* O at the asymmetric 31° grain boundary (-5 -3 4)/(-3 2 1) in θ-CuAl2, lowest-energy structure located, 5.44 solutes per nm²: r²SCAN (remark: not checked against measurements; the solute changed the boundary's structure) segregation energy from its most stable site in bulk CuAl2 (negative if bound) (mean per solute atom) -0.40 eV